Simulation summary

1. a free-standing (101) film of 8 cation layers cut from polar orthorhombic (Pca21) ZrO2, polar axis c, with 1 NH3 taken up on each face per 37 Å² cell: one-shot HSE06 on r2SCAN+rVV10 orbitals and geometries (remark: not checked against measurements; includes the effect of the field from its faces' net charge; it may have no barrier to the lower form; only metastable) surface excess energy per unit area relative to the parent crystal and gaseous NH3 at 0 K, averaged over both sides 1.170 J m-2, energy above the monoclinic bulk (space group P21/c), with NH3 referenced to the free molecule at 0 K 400.9 meV per cation, average adsorption energy E_ads per NH3 molecule, referenced to the clean slab (negative if favourable) -1.412 eV